Computed values

Calculations on a free-standing (101) film of 6 cation layers cut from tetragonal (P42/nmc) Hf0.5Zr0.5O2 (indexed on a 3.6 × 3.6 × 5.2 Å cell, Hf and Zr in alternate planes, bare, doped with 2 La for Hf and 1 O vacancy per 45 Å² cell, dopants in the outermost cation layer) with PBEsol on r2SCAN+rVV10 geometries (remark: not checked against measurements; the doped film is only metastable) yield a solution energy (hexagonal La2O3 consumed, monoclinic HfO2 formed) of -1.106 eV per La and a doping-induced change in the vacuum level difference (dopant-side surface minus opposite surface) of -0.44 eV.

With r2SCAN+rVV10, we obtain for a freestanding HfO2 membrane with (101) faces and 6 cation layers, derived from the tetragonal P42/nmc polymorph (indexed on a 3.6 × 3.6 × 5.2 Å cell, 1×2 cell, bare, doped with 2 La for Hf and 1 O vacancy per 89 Å² cell, dopants in the outermost cation layer) (remark: not checked against measurements; the doped film is only metastable) a solution energy (hexagonal La2O3 consumed, monoclinic HfO2 formed) of -1.696 eV per La and a doping-induced change in the vacuum level difference (dopant-side surface minus opposite surface) of -0.62 eV.